Simulation summary

Compound; Case; Theory; Bader charge of Hf (one atom 2.9 Å from the defect's centre) [e]; Bader charge of O (one atom 2.9 Å from the defect's centre) [e]; Bader charge of Hf (one atom 3.2 Å from the defect's centre) [e]; Bader charge of O (one atom 3.3 Å from the defect's centre) [e]; Bader charge of O (one atom 3.4 Å from the defect's centre) [e]; Bader charge of O (one atom 3.6 Å from the defect's centre) [e]
baddeleyite-type HfO₂; defect pair of a La atom occupying a Hf lattice site and the H interstitial, in the q = 0 charge state; r²SCAN; 2.65; -1.29; 2.64; -1.36; -1.34; -1.35